Computed values

oxidative attack of ClO⁻ on the Si–Si bond of the Si(SiH3)F2–SiH3 cluster model of Si in water, reactants plus 3 explicit H2O, etchant conc. 1 M, multistep oxidative route | DLPNO-CCSD(T)/CBS//B3LYP-D4 plus ωB97M-V/SMD solvation (remark: this method missed its lab check; rough, as its top isn't a saddle) | Gibbs energy barrier at 25 °C (largest rise from the reactants or any minimum reached first, even off the path) 41.0 kJ/mol | log10 of the Eyring rate per bond in s⁻¹ (25 °C, 1 mol/L of etchant) 5.6
F⁻-assisted hydrolysis of the Si–N bond in the silicon nitride cluster model Si(NH2)3-NH2 in aqueous solution, plus 3 explicit H2O, etchant conc. 1 M, proceeding associatively on a path other than the lowest found | DLPNO-CCSD(T)/CBS//B3LYP-D4 plus ωB97M-V/SMD solvation (remark: this method missed its lab check; ωB97M-V's Si-N barriers are far below those from measured etch rates) | Gibbs energy barrier at 25 °C (largest rise from the reactants or any minimum reached first) 109.9 kJ/mol
the aqueous cleavage of the Si-O bond of Si(OSiH3)F2-OSiH3 (a cluster model of SiO2) by NH3, 3 further explicit waters, etchant at 1 mol/L, associative path | PBE0-D3(BJ)/SMD//B3LYP-D4 (remark: this method missed its lab check) | Gibbs energy barrier at 25 °C (largest rise from the reactants or any minimum reached first, even off the path) 63.7 kJ/mol | log10 of the Eyring rate per bond in s⁻¹ (25 °C, 1 mol/L of etchant) 1.6
the aqueous cleavage of the Si-N bond of Si(NH2)3-N(SiH3)2 (a cluster model of silicon nitride) by NH3, 3 further explicit waters, etchant at 1 mol/L, associative path | LC-ωPBE-D3(BJ)/SMD//B3LYP-D4 (remark: this method missed its lab check; ωB97M-V's Si-N barriers are far below those from measured etch rates) | Gibbs energy barrier at 25 °C (largest rise from the reactants or any minimum reached first) 121.9 kJ/mol | log10 of the Eyring rate per bond in s⁻¹ (25 °C, 1 mol/L of etchant) -8.6
HF-mediated Ga–P bond scission in the GaP model cluster Ga(OH)2(H2O)-PH2 in water, microsolvated by 3 extra waters, 1 mol/L etchant, metal binds the entering ligand first | PBE0-D3(BJ)/SMD//B3LYP-D4 (remark: this method missed its lab check; the metal has fewer neighbors than in many solids, so may react far more easily than its film; the metal may hold too few waters; ωB97M-V's barriers on metals are below measured ones) | Gibbs energy barrier at 25 °C (largest rise from the reactants or any minimum reached first) 63.9 kJ/mol | log10 of the Eyring rate per bond in s⁻¹ (25 °C, 1 mol/L of etchant) 1.6
the aqueous cleavage of the Si-O bond of Si(OH)2-O in the ring Si(OH)2O(SiH2O)2 (a cluster model of strained SiO2) by F⁻, 3 further explicit waters, etchant at 1 mol/L, associative path | r²SCAN-D4/SMD//B3LYP-D4 (remark: this method missed its lab check) | Gibbs energy barrier at 25 °C (largest rise from the reactants or any minimum reached first) 35.5 kJ/mol | log10 of the Eyring rate per bond in s⁻¹ (25 °C, 1 mol/L of etchant) 6.6
the aqueous cleavage of the Si-O bond of C6H18O3Si3 (SMILES C[Si]1(C)O[Si](C)(C)[O:2][Si:1](C)(C)O1, between its mapped atoms) by water, 3 further explicit waters, in pure water, an alternative to the lowest path found, associative path | PBE0-D3(BJ)/SMD//B3LYP-D4 (remark: this method missed its lab check) | Gibbs energy barrier at 25 °C (largest rise from the reactants or any minimum reached first) 145.8 kJ/mol
Ga–As bond oxidation in Ga(OH)2(H2O)-AsH2 (GaAs model cluster) by aqueous HO2⁻, reactants plus 3 explicit H2O, etchant conc. 1 M, multistep oxidative route | ωB97M-V/C-PCM//B3LYP-D4 (remark: this method missed its lab check; leaves out a competing branch in which the oxidant splits; B3LYP-D4 and ωB97M-V disagree, so the saddle may be misplaced; probably too high, as this functional overestimates saddles with a long O-O bond; the metal has fewer neighbors than in many solids, so may react far more easily than its film; the metal may hold too few waters; ωB97M-V's barriers on metals are below measured ones) | Gibbs energy barrier at 25 °C (largest rise from the reactants or any minimum reached first) 108.6 kJ/mol | log10 of the Eyring rate per bond in s⁻¹ (25 °C, 1 mol/L of etchant) -6.2